Simulation summary

* MgO (Fm-3m), vacancy of Mg, charge +1, spin 3/2, about C2v symmetry, nucleus: Mg with 6 O at 2.06 to 2.13 Å, 2.12 Å from the atom with the most spin, mean of 2 alike: PBEsol on HSE06 geometries (remark: HSE06, which gave the structure, may spread the hole too far) CQ(²⁵Mg) -0.90 MHz, Voronoi spin population of the atom -0.006 electrons